DFT results

Formula	System	Functional	Remark	Result
amorphous HfO2 with 6.7 OH per nm², then modified (added HCl: 0.8 per nm²)	recoil ejection of Cl from the surface, T = 0 K, cell area A = 1.19 nm², outward recoil ⊥ surface, Cl bound to 1 surface Hf, height −1.27 Å relative to the topmost atom	RPBE on r²SCAN geometries	not checked against measurements; a learned potential made the glass	E_removal (neutral Cl to infinite separation, unrelaxed) 5.27 eV
monolayer of MoS2, then modified (S replaced by F: 2.9 per nm²)	recoil ejection of MoF from the surface, kick along the outward normal to the group MoF as a whole with ligands that it shared with its neighbours, which has 3 Mo-S, 2 Mo-F and 1 F-Mo bonds to the surface and whose Mo lies 1.51 Å below the highest atom, 1.40 nm² cell at 0 K	PBEsol on r²SCAN geometries	not checked against measurements	frozen-fragment dissociation energy for loss of neutral MoF 9.63 eV
adsorbate-free Ru(10-10)	recoil ejection of Ru from the surface, outermost Ru with 8 Ru–Ru bonds to the surface, kicked 50° from the outward normal at a random open azimuth, 0.92 nm² cell, 0 K	r2SCAN	this method missed its lab check on differences between elements' cohesive energies; r2SCAN probably overstates the slab's magnetism	E_removal (neutral Ru to infinite separation, unrelaxed) 7.68 eV
adsorbate-free GaAs(110)	recoil ejection of Ga from the surface, θ = 25° from the outward normal, φ random over open azimuths, Ga with 3 Ga-As surface bonds sitting 0.66 Å beneath the highest atom, 1.35 nm² cell, T = 0 K	RPBE on r²SCAN geometries	not checked against measurements	E_removal (neutral Ga to infinite separation, unrelaxed) 4.84 eV
adsorbate-free Ni(110)	recoil ejection of Ni from the surface, surface-normal outward recoil of the topmost Ni (7 Ni-Ni bonds to the surface), lateral cell 0.68 nm², 0 K	r2SCAN	this method missed its lab check on differences between elements' cohesive energies	E_removal (neutral Ni to infinite separation, unrelaxed) 5.14 eV
β-Si3N4(10-10), initially bare, with 2 N replaced by 3 O at 0.8 per nm²	recoil ejection of SiO from the surface, SiO kicked as a unit along the outward surface normal, shared ligands included, bound by 3 Si-N and 1 O-Si bonds, Si 1.21 Å below the topmost atom, 1.32 nm² supercell, T = 0 K	PBEsol on r²SCAN geometries	not checked against measurements	frozen-fragment dissociation energy for loss of neutral SiO 11.67 eV
bare buckled-dimer Si(100)-p(2×2) + Br (13.5 nm⁻²)	recoil ejection of SiBr3 from the surface, entire SiBr3 fragment knocked perpendicularly away from the surface, initially held by 1 Si–Si bond with its Si atom 2.04 Å lower than the highest atom, lateral cell area 1.18 nm², 0 K	RPBE on r²SCAN geometries	the same calculation in r2SCAN missed its lab check on differences between elements' cohesive energies	frozen-fragment dissociation energy for loss of neutral SiBr3 1.66 eV
hydroxylated anatase TiO2(001), with 4.7 terminal OH per nm²	recoil ejection of O from the surface, kick along the outward normal to the O atom, which has 2 O-Ti bonds to the surface and lies 1.62 Å below the highest atom, 1.28 nm² cell at 0 K	PBEsol on r²SCAN geometries	not checked against measurements	E_removal (neutral O to infinite separation, unrelaxed) 9.25 eV
bare C54-TiSi2(001)	recoil ejection of Ti from the surface, Ti pushed directly away from the surface along its normal, 2 Ti-Ti and 8 Ti-Si bonds holding it, 0.07 Å beneath the uppermost atom, 1.57 nm² cell at 0 K	RPBE on r²SCAN geometries	not checked against measurements; the free atom's calculated spin isn't the real one's	E_removal (neutral Ti to infinite separation, unrelaxed) 6.51 eV
α-phase Al2O3(0001), bare before modification, O replaced by 2 F, 10.2 per nm²	recoil ejection of AlF from the surface, AlF (bridging ligands included) kicked normal to and out of the surface, 1 Al-O, 3 Al-F and 1 F-Al bonds to the surface, Al lying 2.74 Å below the top atom, 1.37 nm² lateral cell, 0 K	r2SCAN	not checked against measurements	frozen-fragment dissociation energy for loss of neutral AlF 14.23 eV
clean TiN(100) surface after addition of 8.4 O/nm²	recoil ejection of TiO from the surface, TiO kicked as a unit along the outward surface normal, shared ligands included, bound by 5 Ti-N and 1 O-Ti bonds, Ti 1.80 Å below the topmost atom, 0.71 nm² supercell, T = 0 K	PBEsol on r²SCAN geometries	not checked against measurements	frozen-fragment dissociation energy for loss of neutral TiO 10.57 eV
(-111) surface of monoclinic ZrO2, originally clean, then Cl-substituted (O replaced by 2 Cl, 5.3 per nm²)	recoil ejection of ZrCl3 from the surface, COM kick to ZrCl3 along the outward normal, 3 Zr-Cl bonds to slab, group's Zr at depth 1.59 Å from topmost atom, A_cell = 1.33 nm², T = 0 K	r²SCAN+rVV10 on r²SCAN geometries	not checked against measurements	frozen-fragment dissociation energy for loss of neutral ZrCl3 6.36 eV
initially clean Al(110) surface with Br at a coverage of 17.8 × 10¹⁴ cm⁻²	recoil ejection of Br from the surface, momentum imparted along the outward normal to the topmost atom, Br, held to the surface by 1 Br-Al bond, 0.90 nm² surface cell at 0 K	RPBE on r²SCAN geometries	the same calculation in r2SCAN missed its lab check on differences between elements' cohesive energies	E_removal (neutral Br to infinite separation, unrelaxed) 3.28 eV
initially clean Mo(110) surface with S at a coverage of 1.2 × 10¹⁴ cm⁻²	recoil ejection of S from the surface, PKA: outermost S with 4 S–Mo bonds to the surface, direction: outward normal, cell: 0.84 nm², temperature: 0 K	RPBE on r²SCAN geometries	the same calculation in r2SCAN missed its lab check on differences between elements' cohesive energies	E_removal (neutral S to infinite separation, unrelaxed) 5.76 eV
clean amorphous InGaZnO4 after replacing O with 2 F at 7.7 nm⁻²	recoil ejection of InF from the surface, kick along the outward normal to the group InF as a whole with ligands that it shared with its neighbours, which has 2 In-O, 3 In-F and 1 F-Zn bonds to the surface and whose In lies 1.78 Å below the highest atom, 1.16 nm² cell at 0 K	HSE06 on r²SCAN geometries	not checked against measurements; a learned potential made the glass	frozen-fragment dissociation energy for loss of neutral InF 9.15 eV
Si0.5Ge0.5(100)-(2×1), with one H on each dimer atom, then modified (added HCl: 3.3 per nm²)	recoil ejection of H from the surface, kick along the outward normal to the H atom, which has 1 H-Ge bond to the surface and lies 2.10 Å below the highest atom, 1.22 nm² cell at 0 K	PBEsol on r²SCAN geometries	not checked against measurements	E_removal (neutral H to infinite separation, unrelaxed) 3.18 eV
initially clean W(110) surface with O at a coverage of 4.7 × 10¹⁴ cm⁻²	recoil ejection of WO2 from the surface, kick along the outward normal to the group WO2 as a whole with ligands that it shared with its neighbours, which has 10 W-W and 4 O-W bonds to the surface and whose W lies 1.15 Å below the highest atom, 0.85 nm² cell at 0 K	RPBE on r²SCAN geometries	the same calculation in r2SCAN missed its lab check on differences between elements' cohesive energies	frozen-fragment dissociation energy for loss of neutral WO2 14.01 eV
fluorinated wurtzite ZnO(0001), with 5.6 bridging F per nm²	recoil ejection of ZnF from the surface, ZnF (bridging ligands included) kicked normal to and out of the surface, 3 Zn-O, 1 Zn-F and 2 F-Zn bonds to the surface, Zn lying 1.10 Å below the top atom, 1.08 nm² lateral cell, 0 K	PBEsol on r²SCAN geometries	not checked against measurements	frozen-fragment dissociation energy for loss of neutral ZnF 8.00 eV
initially clean Cu(100) surface with Cl at a coverage of 3.9 × 10¹⁴ cm⁻²	recoil ejection of Cu from the surface, Cu pushed directly away from the surface along its normal, 8 Cu-Cu and 1 Cu-Cl bonds holding it, 1.69 Å beneath the uppermost atom, 1.01 nm² cell at 0 K	PBEsol on r²SCAN geometries	the same calculation in r2SCAN missed its lab check on differences between elements' cohesive energies	E_removal (neutral Cu to infinite separation, unrelaxed) 4.66 eV
bare InP(110)	recoil ejection of P from the surface, kick 50° from the outward normal at a random open azimuth to the P atom, which has 3 P-In bonds to the surface and lies 0.01 Å below the highest atom, 1.47 nm² cell at 0 K	RPBE on r²SCAN geometries	not checked against measurements	E_removal (neutral P to infinite separation, unrelaxed) 4.83 eV
initially bare cubic TaN(100), then modified (added O: 5.2 per nm²)	recoil ejection of O from the surface, PKA: outermost O with 2 O–Ta bonds to the surface, direction: outward normal, cell: 0.77 nm², temperature: 0 K	r2SCAN	not checked against measurements; r2SCAN probably overstates the slab's magnetism	E_removal (neutral O to infinite separation, unrelaxed) 8.06 eV
initially clean MgO(100) in which O is replaced by 2 F, 8.5 per square nanometre	recoil ejection of MgF4 from the surface, kick along the outward normal to the group MgF4 as a whole with ligands that it shared with its neighbours, which has 1 Mg-O and 6 F-Mg bonds to the surface and whose Mg is outermost, 1.41 nm² cell at 0 K	r2SCAN	not checked against measurements	frozen-fragment dissociation energy for loss of neutral MgF4 18.42 eV
clean (110) face of rutile SnO2	recoil ejection of O from the surface, O recoil at polar 25° from the outward normal, random open azimuth, O outermost with 2 bonds to surface Sn atoms, 1.29 nm² slab cell, 0 K	PBEsol on r²SCAN geometries	not checked against measurements; not converged with the k-mesh	E_removal (neutral O to infinite separation, unrelaxed) 5.63 eV
GaN(10-10), with one F on each top Ga and one H on each top N	recoil ejection of GaF from the surface, kick along the outward normal to the group GaF as a whole, which has 3 Ga-N bonds to the surface and whose Ga lies 1.60 Å below the highest atom, 0.99 nm² cell at 0 K	r²SCAN+rVV10 on r²SCAN geometries	not checked against measurements	frozen-fragment dissociation energy for loss of neutral GaF 7.05 eV